[DFT-r2SCAN] amorphous InGaZnO4 of low density (4.75 g/cm³), O atom (neighbours Ga at 1.80 Å (which has 4 O), Ga at 1.92 Å (4 O), In at 2.24 Å (4 O); 1.96 Å from the defect) at an O vacancy (charge +1; the missing O was bonded to 1 In and 2 Ga; nearest metals In at 1.7 Å, Ga at 1.8 Å, Ga at 2.3 Å, Ga at 3.2 Å and Ga at 3.6 Å) (remark: not checked against measurements; a learned potential made the glass; this form is never the stable one in HSE06): A_iso(¹⁷O) = -51.6 MHz, principal value of A(¹⁷O) with the smallest magnitude = -43.4 MHz, ¹⁷O hyperfine tensor eigenvalue of second-largest magnitude = -43.8 MHz, principal ¹⁷O HFCC (largest in magnitude) = -67.7 MHz